| crystal | system | functional | remark | result |
|---|---|---|---|---|
| an extra Ir atom in amorphous CaMgSi2O6 | charge +2, mean over cells' lowest sites | r2SCAN | a learned potential made the glass | QTAIM charge of Ir 0.93 e; net spin moment 1 Bohr magnetons |
| orthorhombic (Pca2_1) ZrO₂(001) ferroelectric capacitor with W(110) electrodes at zero bias | 8 cation planes thick, bcc W strained to fit the film, abrupt single-domain model, polarization counted from cubic fluorite, with 1/2 O removed for each outermost cation at its top interface, polarized away from the top interface | LDA on r2SCAN+rVV10 geometries | the same calculation in HSE06 missed its lab check | electron barrier Φ_e at the interface with negative bound polarization charge 1.09 eV; φ_Bn at the interface where P points from the film into the electrode 1.56 eV; depth of the valence-band maximum below the electrode Fermi level (P away from the interface) 2.72 eV; hole barrier Φ_h at the interface with positive bound polarization charge 2.25 eV |